DFT results

According to r2SCAN+rVV10, rhombohedral Bi(01-12) on a wurtzite-derived Zn2PN3(100) substrate has a shortest interatomic distance across the interface of 2.87 Å and an interface dipole potential of -0.298 eV.